Simulation summary

* InAlO3 in R32, +0.75% uniaxial strain along [1-100]: GGA-PBEsol a 5.218 Å, unit-cell edge length c 13.59 Å, D_calc 5.936 g/cm³, ⟨d_NN⟩ 1.971 Å, shortest bond length from O to its first coordination sphere 1.920 Å, longest O–neighbour distance in the first coordination sphere 2.084 Å
* PtAl in P-6m2: PET-OMat-S (machine-learned potential) (remark: without LO-TO splitting) maximum zone-center phonon frequency (no LO-TO splitting) 302 1/cm
* SnOS in P213, +3% uniaxial strain along [110]: B3LYP calculated band gap 1.03 eV
* Ba2TiSnO6 in Fm-3m, no. 225: GGA-PBEsol (remark: without LO-TO splitting) maximum zone-center phonon frequency (no LO-TO splitting) 750 1/cm
* Mg2SnSiO6 in R3, no. 146: PBEsol+U electron band mass 0.35 m0
* akimotoite (MgSiO3) in R-3, no. 148, +1.5% biaxial strain in the (0001) plane: r2SCAN meta-GGA strain energy per atom 6.609 meV per atom, average in-plane stress (σ_xx + σ_yy)/2 (tensile > 0) 8.392 GPa
* KLiTa2S6 in Cmmm: MACE-MPA-0 (machine-learned potential) cell volume per atom 21.8 A^3/atom
* TiFe in Pm-3m, no. 221: SevenNet-0 (machine-learned potential) (remark: without LO-TO splitting) maximum zone-center phonon frequency (no LO-TO splitting) 217 1/cm